Computed values

A surface Ir atom (bonded to 9 Ir, and to Si of the adsorbate; 0.1 Å above the adsorbate-free surface's top heavy atom) beside the adsorbed product of the step SiHMe3 → SiMe3* + H* on bare Ir(111) (coverage 0.98 per nm²) was studied in RPBE ΔSCF on r2SCAN+rVV10 geometries (remark: its lab check passed, but had no case like this; the product may have lower forms), where its Ir 4f7/2 binding energy (referenced to the Fermi level, calibrated to one measured line) equals 60.34 eV and its Ir 4f7/2 CLS relative to the substrate component equals -0.47 eV.